| crystal | space group | theory | bulk modulus K [GPa] |
|---|---|---|---|
| Sn2Zn4SSe5 | Cm | PET-MAD-S 1.6 (machine-learned potential) | 41 |